DFT results

1. wurtzite aluminum nitride, complex of a Ga-on-Al substitution and a C-on-N substitution, charge +1, spin 1, about C1 symmetry, nucleus: N with 4 Al at 1.86 to 1.91 Å, 3.07 Å from the atom with the most spin: r2SCAN on HSE06 geometries (remark: in a test radical the isotropic part was over 25% off the all-electron value) a_iso(¹⁴N) 3.16 MHz, axial part b of the ¹⁴N hyperfine interaction (A∥ = a_iso + 2b) 1.96 MHz